Computed values

DSH predicts that a neutral F vacancy (6-fold site) in Rb4TlF5 (I4) (40-atom cell) has a computed widest band gap in the vicinity of the Fermi level of 4.194 eV, a computed energy of the lowest unoccupied state relative to the highest occupied state of 3.092 eV, a net magnetic moment of the simulation cell (spin only) of 1 Bohr magnetons and a max. atomic spin moment ms of 0.100 Bohr magnetons.

GGA-PBEsol gives ZnGa₄As₄S (R3m) a formation enthalpy of -0.40 eV per atom.